Simulation summary

formula & symmetry & system & theory & remark & result \\
\hline
CaFeRuGe2 & I-4m2 & - & PBEsol+DMFT & - & largest lasting moment of a d shell in the paramagnet 1.810 μB; largest instantaneous moment of a d shell 2.310 μB; mass enhancement of the quasiparticles 3.570 \\
KMnS$_{2}$ & I$\bar{4}$m2, #119 & - & PBEsol+DMFT & not the ground state & largest lasting moment of a d shell in the paramagnet 3.503 μB; largest instantaneous moment of a d shell 3.724 μB \\
Hf$_{3}$Ru$_{2}$Cu & P4/mmm, #123 & - & PBEsol+DMFT & - & largest lasting moment of a d shell in the paramagnet 0.000 μB; largest instantaneous moment of a d shell 1.460 μB; mass enhancement of the quasiparticles 1.023 \\
iron thiochromite (FeCr$_{2}$S$_{4}$) & C2/m, #12 & -0.8% biaxial strain in the (001) plane & PBEsol+DMFT & - & largest lasting moment of a d shell in the paramagnet 0.705 μB; largest instantaneous moment of a d shell 2.093 μB; mass enhancement of the quasiparticles 1.743 \\